First-principles data

- HfCu2(10-12) surface (P6/mmm): r2SCAN electron work function 3.9 eV
- Zr3AuS(023) surface (Cmcm): r²SCAN+rVV10 electron work function 4.0 eV
- Nb5S4(310) surface (I4/m): r²SCAN+rVV10 electron work function 3.8 eV
- Hf4ZrN6(001) surface (Cmcm): r2SCAN electron work function 3.7 eV
- ZrMoSi (Pnma), (210) surface: LDA electron work function 4.6 eV
- ScGe(101) surface (Cmcm): PBEsol electron work function 4.1 eV
- half-Heusler MgNiBi(100) surface, spin polarisation off: r2SCAN electron work function 4.1 eV
- Y2NiS(010) surface (Cmcm), spin polarisation off: r2SCAN electron work function 2.8 eV
- Er2Rh3Ga5(130) surface (Ibam): r2SCAN electron work function 4.0 eV
- Y2GaSe (P63/mmc), (10-11) surface: r²SCAN+rVV10 electron work function 3.3 eV
- Ag6Au3Cd2(02-1) surface (P-1): r2SCAN electron work function 4.5 eV
- TiTe5 (Cmcm), (010) surface: LDA electron work function 4.7 eV
- SrMgPt(001) surface (Pnma): r2SCAN electron work function 2.5 eV
- Ca2NiRh3(01-12) surface (R-3m), spin polarisation off: r2SCAN electron work function 3.5 eV
- Mg2AgAl(001) surface (Cmcm): r2SCAN electron work function 4.2 eV
- Cu7Ge(001) surface (Pmmn): r2SCAN electron work function 4.7 eV
- Ti2NbPd(110) surface (Fm-3m): r2SCAN electron work function 4.2 eV
- TiZn(111) surface (Fd-3m): r2SCAN electron work function 4.2 eV
- Fe3Sn7 (Im-3m), (111) surface: r2SCAN electron work function 4.2 eV
- Mn2FePb3(010) surface (Cmmm): r2SCAN electron work function 4.1 eV
- CeIr3B2 (P6/mmm), (10-11) surface: r2SCAN electron work function 3.8 eV
- Tb5Zn4Tl(110) surface (P4/mmm): r2SCAN electron work function 3.6 eV
- SrInBi2(112) surface (P4/nmm): r²SCAN+rVV10 electron work function 3.8 eV
- Pd8Au2Al(010) surface (C2/m): r2SCAN electron work function 5.0 eV